First-principles data

crystal; space group; functional; ΔEf [eV per atom]
Y4InN3; P6_3/mmc; r2SCAN+rVV10; -1.66